Calculated properties

Formula & Space group & System & Functional & Remark & Result \\
\hline
an adlayer of atomic N on W(110) & - & 1.14 nm² cell & r2SCAN+rVV10//rev-vdW-DF2 & - & adlayer formation energy per adsorbate at 14.1/nm², with gas-phase N2 as the reference state -1.53 eV \\
self-trapped-hole peroxide state (q = +2) in a-In-Ga-Zn-O with In:Ga:Zn = 2:1:2 & - & on atoms within a few Å of an O site at the top of the valence band, originally bonded to In at 2.06 Å, In at 2.08 Å, Zn at 2.09 Å, Zn at 2.20 Å, Fermi level at the conduction band minimum, against the perfect film & HSE06 (relaxed in HSE06) & a learned potential made the glass; not checked against measurements, and a related check on crystals missed; one site in one model & formation energy at charge +2 3.32 eV \\
hexagonal Pd2Si (palladium silicide) & P-62m & palladium-on-silicon-site plus silicon monovacancy pair & r2SCAN & not checked against measurements; the crystal distorts easily, so it may depend on the cell & binding energy of the complex (energy cost of separating the pair) for Si vacancy and Pd on Si's site 0.02 eV \\
amorphous Al2O3 with 7.2 OH per nm² & - & reaction O-H* + MoO2Cl2 → O-MoO2Cl* + HCl at a full inhibitor layer of methanesulfonic acid (bound by MeSO3H + OH* → CH3SO3* + H2O; 3.6 per nm²), 1.11 nm² cell, gas at 10 Pa & transition-state theory on HSE06-D3(BJ)//r2SCAN+rVV10 & not checked against measurements; one patch of a glass that a learned potential made; the slab has a lower form; with estimated vibrations & log k (base 10, k in s⁻¹) for the surface reaction from the adsorbed state at 400 °C -2.5 \\